compound	theory	remark	activation barrier from the adsorbed reactant [eV]
dissociation of adsorbed cyclo[C(CH2CH3)(SiCl2)CHCHCHCH] into adsorbed EtCp and SiCl2 on the Ni-terminated δ-Ni2Si(100) surface (lattice parameters b < a < c)	optB88-vdW//rev-vdW-DF2	the same calculation in rev-vdW-DF2 missed its lab check	1.22